First-principles data

Crystal	Space group	Method	Result
monoclinic RuAg$_{3}$Br$_{2}$F$_{6}$	C2/m	r²SCAN shifted to the HSE06 gap	refractive index at 589 nm (at 16° from a) 1.48; refractive index at 589 nm (along b) 1.80; refractive index at 589 nm (at 16° from c) 2.06
monoclinic YEuF$_{5}$	C2/c	r²SCAN shifted to the HSE06 gap	refractive index at 589 nm (at 15° from a) 1.59; refractive index at 589 nm (at 12° from c) 1.60; refractive index at 589 nm (along b) 1.61